Formula; Symmetry; Functional; Remark; Result
tetragonal Mg2Ru5GeB2; P4/mbm; r²SCAN; -; N(E_F) 0.68 per eV per atom
tetragonal LaNiAsO; P4/nmm; r²SCAN; -; cell volume per atom 17.4 A^3/atom
rhombohedral Y3Ag3SbS8; R-3m; r²SCAN; -; "magnitude of the Sb quadrupole coupling constant 39.2 MHz; frequency of the uppermost Sb NQR line 11.8 MHz"
K4H3Cl; Cmmm; r²SCAN+rVV10; -; "potassium 3p occupation number per atom 6.0; normalized first moment of the occupied K 3p projected density of states about the VBM -12.93 eV; hydrogen 1s occupation number per atom 1.6; normalized first moment of the occupied H 1s projected density of states about the VBM -0.35 eV; chlorine 3p occupation number per atom 5.8; normalized first moment of the occupied Cl 3p projected density of states about the VBM -2.73 eV"
tetragonal Hg2GeS4; I-4; r²SCAN; -; E(VB) − E(VB−1) 0.00 eV
Y4RhIn3; P4/mmm; r²SCAN; -; "closest Y–Rh contact distance 2.97 angstrom; closest Y–In contact distance 3.27 angstrom"
monoclinic Sr2Mg2Bi3; C2/m; r²SCAN+rVV10; -; "bulk-to-shear modulus ratio 1.57; longitudinal wave speed c_L 3.28 km s⁻¹; transverse acoustic velocity 1.93 km s⁻¹; average elastic wave velocity v_m 2.13 km s⁻¹; Debye temp. 199 K; κ_L,min 0.39 W/(m·K)"
orthorhombic BiMnGaO5; Pbam; r²SCAN+U; -; "electric field gradient V_zz at Bi -6.77 ×10²¹ V/m²; asymmetry parameter of the electric field gradient at Bi 0.14; magnitude of the Bi quadrupole coupling constant 69.1 MHz; frequency of the uppermost Bi NQR line 11.5 MHz; electric field gradient V_zz at Mn -3.08 ×10²¹ V/m²; asymmetry parameter of the electric field gradient at Mn 0.57"
Li2PO2N; Cmc21; r²SCAN; -; "electron DOS effective mass 0.59 m0; effective density of states for electrons at room temperature 1.1e+19 cm⁻³; splitting between the lowest and second-lowest conduction bands 0.99 eV; hole effective mass 11 m0; density of states effective mass of holes 15 m0; N_V (300 K) 1.4e+21 cm⁻³"
BaCuZn; P-6m2; r²SCAN; -; cell volume per atom 26.4 A^3/atom
tetragonal Na6SnO5; I4mm; r²SCAN + SOC; -; "spin splitting of the valence band 0.00 meV; spin-orbit-induced spin splitting in the conduction band 0.00 meV"
tetragonal Ca2PdCu3P4; P-4m2; r²SCAN; metallic, and in good metals electrons carry most of the heat; "bulk-to-shear modulus ratio 2.71; longitudinal wave speed c_L 5.49 km s⁻¹; transverse acoustic velocity 2.73 km s⁻¹; average elastic wave velocity v_m 3.06 km s⁻¹; Debye temp. 361 K; κ_L,min 0.96 W/(m·K)"